MACE-MPA-0 (machine-learned potential) predicts that Pd2Sn2Sr [C2/m] has a heat of formation of -0.72 eV atom⁻¹.
PBEsol predicts that Al4Ir5Nb [P4/mmm] has an electronic DOS in a window of about ±0.2 eV centered on the Fermi energy of 0.202 states/eV per atom, a G_H of 139.4 GPa, a Hill-averaged Young's modulus of 354.1 GPa, an elastic modulus C11 of 452.6 GPa, an elastic modulus C12 of 140.2 GPa and an elastic modulus C13 of 180.9 GPa.
LDA gives BrI3O2Sr4 [Cm] (remark: doubtful: it includes the strain energy of another functional's geometry) a heat of formation of -2.56 eV atom⁻¹.
PET-MAD-S 1.6+D3(BJ) (machine-learned potential) gives Bi2STeCl2 [P3m1] a G_H of 12.69 GPa, a Hill-averaged Young's modulus of 32.35 GPa, an elastic modulus C11 of 55.86 GPa, an elastic modulus C12 of 21.58 GPa, an elastic modulus C13 of 14.15 GPa and an elastic modulus C33 of 24.88 GPa.